Simulation summary

r2SCAN run on Ti5Ta2Nb2 (P-1) finished: total magnetic moment per atom = 0.0 μB per atom
r²SCAN+U+rVV10 run on Cs2CrBr2Cl2 (Cmce) finished: convex hull distance ΔE_hull = 0.0 meV atom⁻¹, calculated density = 3.91 g/cm³